Calculated properties

r²SCAN predicts that Ni<sub>7</sub>GeSi<sub>6</sub> (P4/mmm, tetragonal) has a density of states within about 0.4 eV of the Fermi level of 0.306 states/eV per atom.
WC predicts that Zr4TiTaN6 (Amm2) (+2% biaxial strain in the (100) plane) has a density of states within about 0.4 eV of the Fermi level of 0.332 states/eV per atom.
DFT-LDA predicts that C<sub>10</sub>H<sub>6</sub>Br<sub>2</sub>AgI<sub>4</sub>N<sub>2</sub> (P-1, triclinic) has a density of states within about 0.4 eV of the Fermi level of 0.115 states/eV per atom.
r2SCAN+D3(BJ) predicts that C<sub>12</sub>H<sub>8</sub>N<sub>2</sub>Te<sub>4</sub> (P-1, triclinic) has a density of states within about 0.4 eV of the Fermi level of 0.086 states/eV per atom, a shear modulus (Hill average) of 9.19 GPa, a Young's modulus (Hill average) of 23.81 GPa and a Poisson's ratio (Hill average) of 0.296.